At the HSE06 level, tetragonal In4GaP5 (indium gallium phosphide) in I-4, No. 82 shows a formation energy from the elements of -0.35 eV atom⁻¹.
At the HSE06 level, rhombohedral Cd3ZnS3Te in R3m, No. 160 shows a formation energy from the elements of -0.73 eV atom⁻¹.
At the PET-MAD-S 1.6 (machine-learned potential) level, cubic Tl2PtF6 (thallium platinum fluoride) in Fm-3m, No. 225 shows a formation energy from the elements of -1.89 eV atom⁻¹.
At the LDA level, monoclinic Ca4Co4BCSi2 in C2/m, No. 12 (remark: doubtful: it includes the strain energy of another functional's geometry) shows a formation energy from the elements of -0.35 eV atom⁻¹.
According to PET-MAD-S 1.6 (machine-learned potential), orthorhombic ZrTaB4 (zirconium tantalum boride) in Immm, No. 71 has a formation energy from the elements of -0.90 eV atom⁻¹.
At the HSE06 level, hexagonal Ni-Sn compound Ni2Sn3 in P6_3/mmc, No. 194 (remark: doubtful: it includes the strain energy of another functional's geometry) shows a formation energy from the elements of -0.24 eV atom⁻¹.
According to LDA, RuNi3Al4 in P4/mmm (remark: doubtful: it includes the strain energy of another functional's geometry) has a formation energy from the elements of -0.67 eV atom⁻¹.
At the vdW-DF-cx level, orthorhombic CrMo2Fe6Si3 (chromium molybdenum iron silicide) in Immm, No. 71 (remark: doubtful: it includes the strain energy of another functional's geometry) shows a formation energy from the elements of -0.22 eV atom⁻¹.
At the PET-MAD-S 1.6 (machine-learned potential) level, orthorhombic Ge3SnS2Se2 in Cmmm, No. 65 shows a formation energy from the elements of -0.19 eV atom⁻¹.
At the rVV10 level, rhombohedral HfZr2Se6 (hafnium zirconium selenide) in R-3, No. 148 shows a formation energy from the elements of -1.30 eV atom⁻¹.
At the PET-MAD-S 1.6 (machine-learned potential) level, orthorhombic Mg2Zn2SSe3 in Pmm2, No. 25 shows a formation energy from the elements of -1.20 eV atom⁻¹.
According to r2SCAN+rVV10, In2Al4Se3S3 in Cm has a formation energy from the elements of -0.84 eV atom⁻¹.